Simulation summary

compound & system & functional & remark & overall ΔE per removed atom [eV] \\
\hline
non-crystalline HfOF$_2$ & reaction Hf* + 4 F* + SiI4(g) → Hf vacancy + HfF3I(g) + SiFI3(g) at a top Hf atom (originally bonded to 6 F), surface unit cell of 1.39 nm² & ωB97M-V//r²SCAN+rVV10 & r2SCAN+rVV10 missed its lab check on which materials etch; one site of one small amorphous model & 2.80 \\
(111) surface of BaF$_2$ & reaction Ba* + 2 F* + H2(g) → Ba vacancy + BaHF(g) + HF(g) at a top Ba atom (originally bonded to 7 F), surface unit cell of 1.48 nm² & ωB97M-V//r²SCAN+rVV10 & r2SCAN+rVV10 missed its lab check on which materials etch & 8.46 \\